H-terminated Si(001)-(2×1) stepped surface whose SB step edges are rebonded, reaction SiH3(g) + H* → SiH4(g) (abstraction by a radical) at a surface Si atom that is rebonded to a step, surface cell area 4.73 nm²
functional: r2SCAN+rVV10
zero-point energy correction to the transition-state energy relative to the separated reactants: -0.03 eV
zero-point vibrational energy (ZPVE) correction to the reaction energy between separated reactants and separated products: 0.06 eV

O-vacancy defect in an a-In-Al-O film composition of In:Al = 2:1 (atomic), mean of the values at the individual sites
functional: DD-PBE0 + transition-state theory with r2SCAN prefactors
remark: a learned potential made the glass; not checked against measurements; leaves out hops that are too fast for the theory, which lowers the mean
lg(k/s⁻¹) of lowest-barrier vacancy hopping at 400 °C in charge state +2: 8.5